{"formula": "monoclinic ordered NiGe₀.₅Si₀.₅", "sg": "#11", "xc": "DFT-PBE", "atomic volume [Å³ per atom]": 13}
{"formula": "trigonal Ag6 As4 Na3 P2 Sc3", "sg": "#150", "case": "neutral vacant As site (next to 6 Ag and 3 Na), 36 atoms/cell", "xc": "DFT-PBE", "mean outward NN displacement Δr around the defect [Å]": -0.096, "max. displacement of host atoms [Å]": 0.212}
{"formula": "alpha-MgCl₂", "sg": "#166", "case": "neutral Mg interstitial, in-plane strain: +2% biaxial, plane: (0001), cell size: 36 atoms, μ_Cl at the Cl-rich limit", "xc": "PBE+D3(BJ)", "ΔE_f [eV]": 8.9}
{"formula": "monoclinic Na8 O12 Sn3 Ti1", "sg": "#5", "xc": "DFT-PBEsol", "average distance from Ti to its 6 nearest neighbors [Å]": 2.007, "average distance from Sn to its 6 nearest neighbors [Å]": 2.103}
{"formula": "(010) orthorhombic PdSi surface", "case": "thickness t = 3.4 Å", "xc": "DFT-PBE", "workfunction [eV]": 4.5}
{"formula": "TaNbW2Se8", "sg": "Pmm2", "case": "Bi substituting for Se (site 3 of 4), 1 in 16", "xc": "r²SCAN+rVV10", "density of states within about 0.4 eV of the Fermi energy [states/eV per atom]": 0.283}
{"formula": "(110) monoclinic Ga1 Nb1 O4 surface", "sg": "#12", "case": "thickness t = 10.8 Å", "xc": "DFT-PBEsol", "γ_surf [J m⁻²]": 0.8}
{"formula": "Cu3TaSeS3", "sg": "R3m", "xc": "DFT-PBEsol", "polycrystalline longitudinal elastic wave velocity v_l [km/s]": 3.798, "speed of sound (shear waves, polycrystal) [km/s]": 2.208, "Debye temperature (elastic) [K]": 266.4}